Calculated properties

## BaCeAs2 (Fd-3m)
r2SCAN+rVV10 results
shear modulus: 32 GPa
Young's modulus of elasticity: 82 GPa

## MgSc$_4$Te$_4$Se (R3m, No. 160)
r2SCAN+rVV10 results
shear modulus: 37 GPa
Young's modulus of elasticity: 95 GPa

## Mg3NiO4 (R-3m)
r2SCAN+U results
shear modulus: 128 GPa
Young's modulus of elasticity: 310 GPa

## Sc3Pd2AuSiSb2 (Imm2)
DFT (PBEsol) results
shear modulus: 50 GPa
Young's modulus of elasticity: 131 GPa